Computed values

crystal & space group & case & theory & mean distance to the nearest neighbour [Å] & shortest distance from Se to its first shell of neighbours [Å] & longest distance from Se to its first shell of neighbours [Å] \\
\hline
Zn$_{3}$S$_{2}$Se & Cm & -2.4% [100] uniaxial strain, lateral dimensions fixed & DFT (r2SCAN) & 2.329 & 2.398 & 2.423 \\